Within r2SCAN meta-GGA, ScHfRh4Si2 in Amm2 is found to have a reflectance (450 nm) of 43 %, a reflectance (550 nm) of 47 %, a reflectance (633 nm) of 48 % and a reflectance (650 nm) of 48 %.

RbTlO2 in R-3m was studied in r2SCAN meta-GGA, where its electron mass (in the ab plane) equals 0.30 m_e and its electron mass (along c) equals 0.37 m_e.

Within r2SCAN meta-GGA, HfAgSi in P-6m2 is found to have a permittivity at 633 nm (ε1) of 3.7 and a permittivity at 633 nm (ε2) of 22.

Within r2SCAN meta-GGA, SrMgAu10 in Pmmm is found to have a plasma frequency of 5.29 eV, a rms Fermi velocity of 9.07 ×10⁵ m/s, a resistivity times mean free path of 16.8 ×10⁻¹⁶ Ω m², a lowest plasma frequency of 4.32 eV, a highest plasma frequency of 6.32 eV and a resistivity times mean free path along best axis of 12.7 ×10⁻¹⁶ Ω m².

Within r²SCAN+rVV10, LiBa2CuAs2 in P-6m2 is found to have a distance to the next valence band of 0.00 eV.

Sn-119 Mossbauer data on K3Mn2SnBr9 in P-3m1 was studied in r²SCAN+rVV10, where its isomer shift against CaSnO3 or SnO2 (Sn) equals 4.16 mm/s, its quadrupole splitting (Sn) equals 0.13 mm/s, its field gradient Vzz (Sn) equals -1.57 ×10²¹ V/m² and its field gradient's asymmetry (Sn) equals 0.00.

Within r²SCAN shifted to the HSE06 gap, NaBaPaO4 in Imma is found to have an onset of direct absorption at 1 per μm of 5.27 eV, a theoretical onset above band gap of 0.42 eV, an onset of direct absorption at 10 per μm of 5.69 eV, a direct absorption at 589 nm of 0.00 per μm and an efficiency of an ideal solar cell 0.5 μm thick by direct absorption of 0.0 %.

NaCr3O8 in C2/m was studied in r²SCAN+U shifted to the HSE06 gap, where its refractive index at long wavelengths equals 2.17, its electronic permittivity equals 4.72, its refractive index at 589 nm equals 2.30, its birefringence at long wavelengths equals 0.042, its birefringence at 589 nm equals 0.083 and its Abbe number equals 11.

Within r²SCAN+U, PaNpO4 in R-3m is found to have a mean Bader charge (Pa) of 2.95 e, a mean Bader charge (Np) of 2.23 e and a mean Bader charge (O) of -1.29 e.

La2Y3Si4 in P21/c was studied in r2SCAN meta-GGA, where its magnetisation equals 0.056 T and its spin polarisation at Fermi level equals 34 %.

Nb5Ga in Cmmm was studied in r2SCAN meta-GGA, where its colour CIELAB (L*) equals 82, its colour CIELAB (a*) equals 0.00, its colour CIELAB (b*) equals 5 and its colour CIELAB (C*) equals 5.

Within r²SCAN+rVV10, C14H10N2OS in Pc is found to have an electron mass (along b) of 1.4 m_e, an electron mass (at 13° from the normal to the bc plane) of 2.9 m_e and an electron mass (at 13° from c) of 42 m_e.

Ni5Au in Cmmm was studied in r2SCAN meta-GGA, where its volume equals 11.7 Å³ per atom.

Within r²SCAN+rVV10, Ba2TeSe4 in P21/m is found to have a nearest neighbours (Te–Se) of 2.51 Å and a nearest neighbours (Ba–Se) of 3.24 Å.

Within r²SCAN+U, KIn2PuBr6 in R3 is found to have an other spins edge below the valence band top of 0.17 eV and an other spins edge above the conduction band bottom of 1.69 eV.

NaHg2AcF8 in P2/m was studied in r2SCAN meta-GGA, where its energy of formation equals -2.76 eV per atom.

GdDyCu2O2Se2 in P4mm was studied in r2SCAN meta-GGA, where its nearest neighbours (Dy–O) equals 2.23 Å, its nearest neighbours (Gd–O) equals 2.27 Å and its nearest neighbours (Cu–Se) equals 2.50 Å.

Within r2SCAN meta-GGA, Sr2CaPd in Cmcm is found to have an absorption of a small sphere in water (400 to 700 nm) of 50 μm²/μm³ and an absorption of a small sphere in water (700 to 1350 nm) of 6.9 μm²/μm³.

Sr2CuIn3 in Cm was studied in r2SCAN meta-GGA, where its elastic constant (C46) equals 7.2 GPa.

Within r²SCAN+rVV10, Rb2BaNp2S7 in I4/mmm is found to have a mean electron mass of 7.00 electron masses.

Within r2SCAN meta-GGA, Ti3NbAl3 in P6_3/m is found to have a field gradient Vzz (Ti) of -3.32 ×10²¹ V/m², a field gradient's asymmetry (Ti) of 0.18, a quadrupole coupling size (Ti) of 19.8 MHz, a highest NQR line (Ti) of 4.24 MHz, a field gradient Vzz (Nb) of 5.39 ×10²¹ V/m² and a field gradient's asymmetry (Nb) of 0.00.

Within r2SCAN meta-GGA, PrEr3S6 in P2_1/m (remark: 4f levels left out) is found to have an energy above hull of 0.0 meV/atom and a density of 5.95 g/cm³.

SrIr3Cu2 in P6/mmm was studied in r2SCAN meta-GGA, where its interband ε2 (0.5 eV) equals 80, its interband ε2 (0.75 eV) equals 67, its interband ε2 (1 eV) equals 44, its interband ε2 (1.25 eV) equals 56, its interband ε2 (1.5 eV) equals 44 and its interband ε2 (2 eV) equals 24.

Within r2SCAN meta-GGA, Y2Zn15Al2 in R-3m is found to have a field gradient Vzz (Y) of 0.65 ×10²¹ V/m², a field gradient's asymmetry (Y) of 0.00, a field gradient Vzz (Al) of -2.08 ×10²¹ V/m², a field gradient's asymmetry (Al) of 0.00, a quadrupole coupling size (Al) of 7.36 MHz and a highest NQR line (Al) of 2.21 MHz.